DFT results

Crystal; Symmetry; Case; Functional; Remark; Result
Pb2(SO4)F2; C2/c; Dy on Pb's site; DD-RSH-CAM; 4f levels left out; "(+1/-1) defect level above the top of the valence band 4.89 eV; (+1/-1) defect level below the bottom of the conduction band 1.62 eV"
AlTaO4 (aluminium tantalate); Pbcn; interstitial O; hybrid DFT (HSE06); -; "(+2/+1) defect level above the top of the valence band 0.82 eV; (+2/+1) defect level below the bottom of the conduction band 4.14 eV; (+1/0) defect level above the top of the valence band 1.06 eV; (+1/0) defect level below the bottom of the conduction band 3.90 eV; (0/-2) defect level above the top of the valence band 3.22 eV; (0/-2) defect level below the bottom of the conduction band 1.74 eV"
α-quartz silicon dioxide; -; Al dopant on a Si site complexed with a Zr dopant on a Si site; hybrid DFT (HSE06); -; "(0/-1) defect level above the top of the valence band 1.62 eV; (0/-1) defect level below the bottom of the conduction band 6.16 eV"
cubic hafnium(IV) nitride; -; Nb dopant on a Hf site; hybrid DFT (HSE06); -; "(+1/0) defect level above the top of the valence band 1.79 eV; (+1/0) defect level below the bottom of the conduction band 0.15 eV"
CuInSiS4; I-4; In vacancy defect; hybrid DFT (HSE06); further charges may be stable; "(+1/-1) defect level above the top of the valence band 0.85 eV; (+1/-1) defect level below the bottom of the conduction band 1.87 eV; (-1/-2) defect level above the top of the valence band 1.44 eV; (-1/-2) defect level below the bottom of the conduction band 1.28 eV; (-2/-3) defect level above the top of the valence band 1.54 eV; (-2/-3) defect level below the bottom of the conduction band 1.18 eV"
h-boron nitride; P63/mmc; Al dopant on a B site complexed with a B-on-N antisite; PBE0; -; "(+2/+1) defect level above the top of the valence band 1.26 eV; (+1/0) defect level above the top of the valence band 2.00 eV; (0/-1) defect level above the top of the valence band 3.83 eV; (-1/-2) defect level above the top of the valence band 5.11 eV"
cubic diamond (carbon); -; Mg substitutional; hybrid DFT (HSE06); -; "(+1/0) defect level above the top of the valence band 1.42 eV; (+1/0) defect level below the bottom of the conduction band 3.88 eV; (0/-1) defect level above the top of the valence band 2.13 eV; (0/-1) defect level below the bottom of the conduction band 3.17 eV; (-1/-2) defect level above the top of the valence band 3.00 eV; (-1/-2) defect level below the bottom of the conduction band 2.30 eV"
Sr2ScGaS5; Cmc21; Mg dopant on a Sc site; hybrid DFT (HSE06); -; "(+1/-1) defect level above the top of the valence band 0.68 eV; (+1/-1) defect level below the bottom of the conduction band 2.26 eV"
SrCuTeF; P4/nmm; F-on-Te antisite; hybrid DFT (HSE06); -; "(+1/-1) defect level above the top of the valence band 0.90 eV; (+1/-1) defect level below the bottom of the conduction band 1.65 eV; (-1/-2) defect level above the top of the valence band 2.40 eV; (-1/-2) defect level below the bottom of the conduction band 0.14 eV; (-2/-3) defect level above the top of the valence band 2.48 eV; (-2/-3) defect level below the bottom of the conduction band 0.06 eV"
YBiO4; P2/c; interstitial Bi; DD-RSH-CAM; -; "(+5/+3) defect level above the top of the valence band 1.85 eV; (+5/+3) defect level below the bottom of the conduction band 1.19 eV; (+3/+1) defect level above the top of the valence band 2.57 eV; (+3/+1) defect level below the bottom of the conduction band 0.47 eV"
La2Si2O7 (lanthanum disilicate); C2/m; Eu dopant on a La site; hybrid DFT (HSE06); -; "(0/-1) defect level above the top of the valence band 4.00 eV; (0/-1) defect level below the bottom of the conduction band 2.22 eV"
Ba2GeSb4S10; P42/mbc; Te dopant on a Sb site, site 8h at 0.13 0.41 0; r²SCAN+rVV10 with HSE06 band edges; further charges may be stable; "(+1/-1) defect level above the top of the valence band 1.03 eV; (+1/-1) defect level below the bottom of the conduction band 0.83 eV"